Simulation summary

monoclinic HfO₂ (P2₁/c) was studied in DFT-r2SCAN, where its surface oxygen vacancy formation energy equals 6.71 eV.

Gd8MnAl7O24 (P-1) was studied in DFT-r2SCAN (remark: the magnetic order is undecided), where its net magnetic moment μ equals 0.60 μB/atom.

Within the study of adsorption in HSE06+D4 (starting from r2SCAN's structures), the (10-14) surface of LaHfN2 (R-3m) is found to have a hydrogen adsorption energy E_ads at the HSE06-D4 level of -0.36 eV.

Fe2Ni2Ga (R-3m) was studied in DFT-r2SCAN, where its formation energy from the elements equals -0.16 eV atom⁻¹.